{"formula": "amorphous InGaZnO4 of low density (4.75 g/cm³)", "case": "In atom (with a share of the trapped electrons; neighbours O at 2.12 and 2.19 Å; nearest metal In at 3.39 Å; 3.6 Å from the defect) at interstitial H (charge -1; as a hydroxyl; nearest metals Zn at 2.5 Å, In at 2.7 Å, In at 2.7 Å, Ga at 2.9 Å and Ga at 3.6 Å)", "xc": "LAK ΔSCF on r2SCAN geometries", "remark": "not checked against measurements; a learned potential made the glass; it may ionize in a larger cell; metals trap two of the electrons, and in HSE06 such forms are almost never as stable as charge +1; without the cell's charged background, about 0.2 eV higher per unit of positive charge", "ΔBE(In 3d) relative to the In mean in the defect-free film [eV]": -0.77}
{"formula": "amorphous In-Ga-Zn oxide (In:Ga:Zn = 3:1:2)", "case": "In atom (neighbours O at 2.05, 2.09, 2.09 and 2.11 Å; nearest metal Zn at 3.14 Å; 2.36 Å from the defect) at an O vacancy (charge +2; the missing O was bonded to 2 In and 2 Zn; nearest metals Zn at 2.1 Å, In at 2.4 Å, In at 2.5 Å, Zn at 2.5 Å and In at 3.2 Å)", "xc": "HSE06 ΔSCF on r2SCAN geometries", "remark": "not checked against measurements; a learned potential made the glass; without the cell's charged background, about 0.2 eV higher per unit of positive charge", "ΔBE(In 3d) relative to the In mean in the defect-free film [eV]": 0.62}
{"formula": "amorphous In-Ga-Zn-O (In:Ga:Zn = 3:2:1)", "case": "In atom (with a share of the trapped electrons; neighbours O at 2.13, 2.17 and 2.18 Å; nearest metal In at 2.87 Å; 2.81 Å from the defect) at interstitial H (charge -1; as a hydroxyl; nearest metals Zn at 2.5 Å, Ga at 2.5 Å, In at 2.7 Å, In at 2.8 Å and Ga at 3.0 Å)", "xc": "LAK ΔSCF on r2SCAN geometries", "remark": "not checked against measurements; a learned potential made the glass; metals trap two of the electrons, and in HSE06 such forms are almost never as stable as charge +1; without the cell's charged background, about 0.2 eV higher per unit of positive charge", "ΔBE(In 3d) relative to the In mean in the defect-free film [eV]": -0.02}
{"formula": "amorphous In2O3", "case": "In atom (neighbours O at 2.08, 2.09, 2.14, 2.18 and 2.20 Å; nearest metal In at 3.16 Å; 2.32 Å from the defect) at an O vacancy (charge +2; the missing O was bonded to 4 In; nearest metals In at 2.3 Å, In at 2.5 Å, In at 2.5 Å, In at 2.6 Å and In at 3.1 Å)", "xc": "LAK ΔSCF on r2SCAN geometries", "remark": "not checked against measurements; a learned potential made the glass; without the cell's charged background, about 0.2 eV higher per unit of positive charge", "ΔBE(In 3d) relative to the In mean in the defect-free film [eV]": 0.21}
{"formula": "amorphous In-Ga-Zn-O (In:Ga:Zn = 4:2:3)", "case": "In atom (neighbours O at 2.06, 2.06 and 2.11 Å; H at 1.73 Å; nearest metal Zn at 3.17 Å; 1.73 Å from the defect) at an O vacancy holding two H (charge 0; as two H on metals; the missing O was bonded to 4 In; nearest metals In at 2.1 Å, In at 2.2 Å, In at 2.6 Å, In at 2.6 Å and In at 3.3 Å)", "xc": "LAK ΔSCF on r2SCAN geometries", "remark": "not checked against measurements; a learned potential made the glass", "ΔBE(In 3d) relative to the In mean in the defect-free film [eV]": -0.01}
{"formula": "amorphous In-Zn oxide (In:Zn = 5:1)", "case": "In atom (with a share of the trapped electrons; neighbours O at 2.09, 2.13, 2.24, 2.30 and 2.48 Å; nearest metal In at 2.82 Å; 5.06 Å from the defect) at interstitial H (charge -1; as a hydroxyl; nearest metals In at 2.4 Å, In at 2.6 Å, In at 2.6 Å, In at 2.9 Å and In at 3.0 Å)", "xc": "r2SCAN ΔSCF", "remark": "not checked against measurements; a learned potential made the glass; it may ionize in a larger cell; metals trap two of the electrons, and in HSE06 such forms are almost never as stable as charge +1; includes a lasting rearrangement of the glass; without the cell's charged background, about 0.2 eV higher per unit of positive charge", "ΔBE(In 3d) relative to the In mean in the defect-free film [eV]": -0.43}
{"formula": "amorphous In-Ga oxide (In:Ga = 2:1)", "case": "In atom (with a share of the trapped electrons; neighbours O at 2.15, 2.23, 2.24, 2.27 and 2.31 Å; nearest metal In at 2.79 Å; 1.99 Å from the defect) at an O vacancy (charge 0; the missing O was bonded to 3 In and 1 Ga; nearest metals In at 1.7 Å, In at 2.0 Å, Ga at 2.2 Å, In at 2.7 Å and Ga at 3.3 Å)", "xc": "r2SCAN ΔSCF", "remark": "not checked against measurements; a learned potential made the glass; includes a lasting rearrangement of the glass", "ΔBE(In 3d) relative to the In mean in the defect-free film [eV]": 0.03}
{"formula": "amorphous In-Ga-Zn-O (In:Ga:Zn = 5:1:3)", "case": "metal with a share of the trapped electrons at an O vacancy (charge 0)", "xc": "r2SCAN ΔSCF", "remark": "not checked against measurements; a learned potential made the glass; some sites may ionize in a larger cell; some sites aren't minima in HSE06", "In 3d core-level shift (CLS) averaged over the 6 sites with 5 O as bonded neighbours and referenced to the mean In binding energy in the defect-free film [eV]": -0.39}
{"formula": "amorphous In-Ga-Zn-O (In:Ga:Zn = 2:1:1)", "case": "In atom (neighbours O at 2.05, 2.14, 2.17, 2.32, 2.42 and 2.42 Å; nearest metal Zn at 3.19 Å; 2.65 Å from the defect) at interstitial H (charge +1; as a hydroxyl; nearest metals In at 2.6 Å, In at 2.7 Å, In at 2.7 Å, Zn at 2.8 Å and Ga at 3.2 Å)", "xc": "HSE06 ΔSCF on r2SCAN geometries", "remark": "not checked against measurements; a learned potential made the glass; without the cell's charged background, about 0.2 eV higher per unit of positive charge", "ΔBE(In 3d) relative to the In mean in the defect-free film [eV]": 0.68}
{"formula": "amorphous In-Ga-Zn oxide (In:Ga:Zn = 1:3:6)", "case": "In atom (with a share of the trapped electrons; neighbours O at 2.18, 2.25, 2.32 and 2.45 Å; nearest metal Zn at 2.91 Å; 2.85 Å from the defect) at an O vacancy holding one H (charge -1; as H on metal; the missing O was bonded to 1 In, 1 Ga and 2 Zn; nearest metals Ga at 1.9 Å, Zn at 2.0 Å, Zn at 2.3 Å, In at 2.9 Å and Zn at 3.5 Å)", "xc": "LAK ΔSCF on r2SCAN geometries", "remark": "not checked against measurements; a learned potential made the glass; it may ionize in a larger cell; metals trap two of the electrons, and in HSE06 such forms are almost never as stable as charge +1; without the cell's charged background, about 0.2 eV higher per unit of positive charge", "ΔBE(In 3d) relative to the In mean in the defect-free film [eV]": -1.00}
{"formula": "amorphous In-Ga-Zn-O (In:Ga:Zn = 10:1:1)", "case": "In atom (with a share of the trapped electrons; neighbours O at 2.12, 2.14, 2.15 and 2.21 Å; nearest metal In at 2.90 Å; 1.83 Å from the defect) at an O vacancy (charge 0; the missing O was bonded to 2 In and 1 Ga; nearest metals In at 1.7 Å, In at 1.8 Å, Ga at 2.2 Å, In at 3.6 Å and Zn at 3.8 Å)", "xc": "LAK ΔSCF on r2SCAN geometries", "remark": "not checked against measurements; a learned potential made the glass; it may ionize in a larger cell", "ΔBE(In 3d) relative to the In mean in the defect-free film [eV]": -0.45}
{"formula": "amorphous In-Ga-Zn-O (In:Ga:Zn = 2:1:2)", "case": "In atom (with a share of the trapped electrons; neighbours O at 2.09, 2.15, 2.26 and 2.35 Å; nearest metal In at 2.81 Å; 2.55 Å from the defect) at interstitial H (charge -1; as a hydroxyl; nearest metals Zn at 2.3 Å, Zn at 2.4 Å, In at 2.5 Å, In at 2.7 Å and In at 3.3 Å)", "xc": "LAK ΔSCF on r2SCAN geometries", "remark": "not checked against measurements; a learned potential made the glass; metals trap two of the electrons, and in HSE06 such forms are almost never as stable as charge +1; includes a lasting rearrangement of the glass; without the cell's charged background, about 0.2 eV higher per unit of positive charge", "ΔBE(In 3d) relative to the In mean in the defect-free film [eV]": -0.47}
{"formula": "In-Ga-O in the amorphous phase (In:Ga at. ratio 3:1)", "case": "In atom (neighbours O at 2.12, 2.13, 2.22, 2.27 and 2.44 Å; H at 1.88 Å; nearest metal In at 3.14 Å; 1.88 Å from the defect) at an O vacancy holding one H (charge +1; as H on metal; the missing O was bonded to 4 In; nearest metals In at 2.0 Å, In at 2.4 Å, In at 2.5 Å, In at 2.6 Å and In at 3.2 Å)", "xc": "HSE06 ΔSCF on r2SCAN geometries", "remark": "not checked against measurements; a learned potential made the glass; without the cell's charged background, about 0.2 eV higher per unit of positive charge", "ΔBE(In 3d) relative to the In mean in the defect-free film [eV]": 0.16}
{"formula": "amorphous In-Ga-Zn oxide (In:Ga:Zn = 3:1:1)", "case": "In atom (neighbours O at 2.10, 2.11, 2.20 and 2.21 Å; H at 1.82 Å; nearest metal In at 3.24 Å; 1.82 Å from the defect) at an O vacancy holding one H (charge +1; as H on metal; the missing O was bonded to 1 In and 3 Zn; nearest metals Zn at 2.0 Å, Zn at 2.1 Å, Zn at 2.4 Å, In at 2.5 Å and In at 3.0 Å)", "xc": "r2SCAN ΔSCF", "remark": "not checked against measurements; a learned potential made the glass; without the cell's charged background, about 0.2 eV higher per unit of positive charge", "ΔBE(In 3d) relative to the In mean in the defect-free film [eV]": 0.23}
{"formula": "a-SiO2-coated a-InGaZnO4 (model structure 2)", "case": "In atom (bonded to 5 O at 2.12 to 2.19 Å and 1 F at 2.36 Å; bonded to the added F; 1.8 Å into the amorphous InGaZnO4 from the interface) at an O vacancy with added 2 F (charge 0; 1.5 Å into the amorphous InGaZnO4 from the interface) in a stack", "xc": "PBEsol ΔSCF on HSE06 geometries", "remark": "atoms' shifts narrowly missed their lab check; one small model of the interface; includes a wider rearrangement of the stack", "In 3d BE shift vs. the same atom without the defect [eV]": 0.58, "initial-state contribution to the In 3d core-level shift relative to the same atom without the defect [eV]": 0.56, "In 3d chemical shift due to final-state effects, relative to the same atom in the defect-free system [eV]": 0.02}
{"formula": "amorphous In-Ga-Zn oxide (In:Ga:Zn = 1:2:1)", "case": "In atom (with a share of the trapped electrons; neighbours O at 2.14, 2.21, 2.33 and 2.42 Å; nearest metal Zn at 2.57 Å; 2.78 Å from the defect) at interstitial H (charge -1; as a hydroxyl; nearest metals Ga at 2.5 Å, Ga at 2.6 Å, Zn at 2.6 Å, In at 2.8 Å and Ga at 2.8 Å)", "xc": "r2SCAN ΔSCF", "remark": "not checked against measurements; a learned potential made the glass; it may ionize in a larger cell; metals trap two of the electrons, and in HSE06 such forms are almost never as stable as charge +1; without the cell's charged background, about 0.2 eV higher per unit of positive charge", "ΔBE(In 3d) relative to the In mean in the defect-free film [eV]": -0.84}